DFT results

Crystal & Symmetry & Case & Method & Calculated minimum direct band gap [eV] \\
\hline
Mg2PbZnTe4 & Pm & at the lattice parameters of Mg2HgZnTe4 & LDA & 1.281 \\
C6Cl4O2 & P21/c & +1.5% biaxial strain in the (001) plane, other dimensions held & GW (G₀W₀@r2SCAN) & 4.337 \\